DFT results

1. cubic cesium europium trichloride: HSE06 ε_inf 2.66, index of refraction (n) 1.63, birefringence Δn 0.000, sub-bandgap reflectance 0.057, electronic polarizability volume 14.8 Å³ per formula unit
2. ordered WSe1.5S0.5 (#187), T = 300 K: r2SCAN+rVV10 size of cubic forces relative to harmonic forces in per cent for classical thermal motion 12, percentage contribution of four-phonon processes to the scattering of heat-carrying phonons 3, percentage of κ_lat carried by phonon coherences 0.00